Computed values

[PET-OMat-S (machine-learned potential)] L12 PtCu3, substitutional Rh impurity at the Pt site, 1/8 substitution: substitution energy = 0.75 eV
[DFT-r2SCAN] tetragonal CrFeRh14 in P4/mmm, #123, substitutional Pt impurity at the Rh site (site 2 of 5), 1/28 substitution (remark: doubtful): substitution energy = -0.19 eV